Simulation summary

diamond-cubic germanium, H at an interstitial site next to substitutional B by DFT-HSE06 -> binding energy (positive if they attract) (Fermi level at the valence band's top) 0.80 eV, binding energy (positive if they attract) (Fermi level at mid-gap) 0.80 eV, binding energy (positive if they attract) (Fermi level at the conduction band's bottom) 0.20 eV, binding energy (positive if they attract) (between neutral defects) 1.47 eV
tetragonal ZrCrF$_{6}$ (I4/mmm), neutral Zr vacancy defect, Zr-rich conditions by r2SCAN+U -> change of net moment 1.9 μB
orthorhombic SnAg$_{2}$TeS$_{2}$(010) (Cmc2$_{1}$), outermost layer 2 Ag, subsurface 2 S by r2SCAN+rVV10 -> surface energy 0.36 J/m2
monoclinic W$_{2}$SeS$_{3}$ (Pm), Eu substituting for W, crystallographic site 1a located at 0, 0, 0 by r2SCAN+rVV10 with HSE06 band edges -> unpaired electrons (charge 0) 5, unpaired electrons (charge -1) 6, unpaired electrons (charge -2) 7, unpaired electrons (charge -3) 8
wurtzite gallium(III) nitride (P6$_{3}$mc), Fe substituting for Ga next to Ca substituting for Ga by DFT-HSE06 -> transition level above valence band (+1/0) 0.08 eV, transition level below conduction band (+1/0) 3.11 eV, transition level above valence band (0/-1) 0.76 eV, transition level below conduction band (0/-1) 2.44 eV
triclinic TiBa$_{4}$N$_{4}$ (P$\bar{1}$), N self-interstitial, chemical potential limit: equilibrium with host decomposition phases by r2SCAN with HSE06 band edges -> formation energy with Fermi level at valence band top (charge +1) 0.17 eV, formation energy with Fermi level at valence band top (charge 0) 0.72 eV, formation energy with Fermi level at valence band top (charge -1) 1.68 eV, formation energy with Fermi level at valence band top (charge -2) 4.23 eV, formation energy with Fermi level at valence band top (charge -3) 5.23 eV
tetragonal SnMgCu$_{2}$Te$_{4}$ (I$\bar{4}$2m), Zn substituting for Cu, at the chemical potential limit most favorable to the defect by r2SCAN+rVV10 with HSE06 band edges -> formation energy with Fermi level in mid gap 0.39 eV
monoclinic InGaZnO$_{4}$ (IGZO) (P2/m), Zn vacancy defect next to N substituting for O, modeled as an ordered alloy by DFT-r2SCAN (remark: the host may rearrange around N_O–v_Zn(+5); N_O–v_Zn(+5) may not be converged; N_O–v_Zn can rearrange into a lower defect) -> metastable transition level above valence band (+5/+4) 0.10 eV
cubic Ti$_{7}$AlN$_{8}$ (Fm$\bar{3}$m), isolated Ni solute atom by DFT-r2SCAN (remark: it replaces Al; with a chemical potential of -2.23 eV for the replaced atom) -> heat of solution from its element 0.41 eV
Gd2S3-type yttrium(III) oxide(102), outermost layer Y, subsurface O, O, Y and 2 O by DFT-r2SCAN -> empty surface states below conduction bottom 0.16 eV, tensile surface stress averaged over directions -0.6 N/m
monoclinic MoCrGa$_{2}$O$_{6}$(110) (C2/c), outermost layer O, subsurface Cr by r2SCAN+U -> filled surface states above valence top 0.16 eV, empty surface states below conduction bottom 0.35 eV, tensile surface stress averaged over directions -0.1 N/m
Ba2CePtO6 (Fm-3m), (100) surface, ending in O over 2 Ba and, on the other side, ending in CePtO4 over O by DFT-r2SCAN -> mean surface energy 1.15 J/m², filled surface states above valence top 0.35 eV, empty surface states below conduction bottom 0.63 eV, mean tensile surface stress averaged over directions 1.6 N/m
alpha-aluminium oxide, Li at an interstitial site, at the chemical potential limit most favorable to the defect by r2SCAN with HSE06 band edges -> formation energy with Fermi level at valence band top (charge +1) -2.80 eV, formation energy with Fermi level at valence band top (charge 0) 5.24 eV
γ-copper(II) pyrovanadate(001), outermost layer Cu, subsurface O, from the bulk band edges by DFT-r2SCAN -> ionization potential 6.81 eV
trigonal CsK$_{2}$HoP$_{2}$O$_{8}$ (P$\bar{3}$m1), Ba substituting for Cs, at the chemical potential limit most favorable to the defect by r2SCAN with HSE06 band edges -> formation energy with Fermi level at valence band top (charge +1) -2.93 eV, formation energy with Fermi level at valence band top (charge 0) 2.33 eV, formation energy with Fermi level at valence band top (charge -1) 8.57 eV
triclinic BaO$_{2}$F$_{3}$ (P$\bar{1}$) by r2SCAN+rVV10 -> exfoliation energy 11.6 meV/Å², exfoliation energy 25 meV/atom, layer ionisation energy 7.20 eV, layer electron affinity 5.81 eV
cubic Cd$_{8}$Te$_{7}$Se (F$\bar{4}$3m), Cd vacancy defect, lattice site 16e (0.62, 0.62, 0.62), growth environment where the defect forms most readily by r2SCAN+rVV10 with HSE06 band edges -> formation energy with Fermi level in mid gap 1.31 eV
orthorhombic Cs$_{2}$WO$_{4}$ (cesium tungstate) (Pnma), (101) face, outermost layer O, subsurface O by DFT-r2SCAN -> filled surface states above valence top 0.63 eV, empty surface states below conduction bottom 0.16 eV, tensile surface stress averaged over directions 0.0 N/m
triclinic GeAt$_{4}$O$_{12}$ (P$\bar{1}$), Ni substituting for At, 2i site at (0.01, 0.72, 0.33) by r2SCAN with HSE06 band edges -> zero phonon line (hole capture at charge -3) 1.93 eV, relaxation energy (hole capture at charge -3) 0.83 eV, mean phonon energy (hole capture at charge -3) 36 meV, classical barrier to nonradiative capture (hole capture at charge -3) 0.36 eV, emission peak if radiative (hole capture at charge -3) 1.09 eV, emission width at 300 K (hole capture at charge -3) 0.53 eV
orthorhombic ZnCd$_{3}$O$_{4}$ (Pmn2$_{1}$), Mn substituting for Zn by r2SCAN with HSE06 band edges (remark: further charges may be stable; Its formation energy is below zero at every Fermi level, so either the crystal takes up this defect in bulk, or a competing phase that would limit it isn't listed) -> transition level above valence band (+3/+2) 0.53 eV, transition level below conduction band (+3/+2) 0.77 eV, transition level above valence band (+2/+1) 1.00 eV, transition level below conduction band (+2/+1) 0.30 eV
(Co$_{0.25}$Ni$_{0.75}$)$_{2}$MnSn (Fm$\bar{3}$m), chemically disordered alloy by DFT-r2SCAN -> formation energy -0.22 eV/atom
trigonal InSiSe$_{3}$ (P$\bar{3}$1m), N substituting for Se, at the chemical potential limit most favorable to the defect by r2SCAN+rVV10 with HSE06 band edges -> formation energy with Fermi level at valence band top (charge +1) 2.24 eV, formation energy with Fermi level at valence band top (charge -1) 4.31 eV
NbV2S (Cmcm), (001) surface, ending in NbS over V by DFT-r2SCAN -> work function 3.40 eV
h-BN (P63/mmc) by r2SCAN+rVV10 with HSE06 band edges -> p type limit above valence band -0.69 eV, n type limit below conduction band -0.20 eV